First-principles data

Pt(CH2)(CH3)(CO)2* → Pt(CH3)(CO)2* + CH2* on Si-terminated PtSi(011) (lattice parameters b < a < c) by rev-vdW-DF2 -> Pt-C distance in the transition state (breaking bond) 3.37 Å, magnitude of the transition state's imaginary frequency (rigid slab) 106 cm-1, net Bader charge on the adsorbate in the transition state -0.96 e, zero-point correction to the forward barrier -0.05 eV
scission of surface-bound Pt(CH2CHCH2)(CH2CCH2) into surface-bound Pt(CH2CHCH2) and CH2CCH2 on Pt(111) by rev-vdW-DF2 (remark: the saddle has no imaginary mode on a rigid slab) -> Pt-C distance in the transition state (breaking bond) 2.48 Å, net Bader charge on the adsorbate in the transition state 0.05 e, zero-point correction to the forward barrier -0.02 eV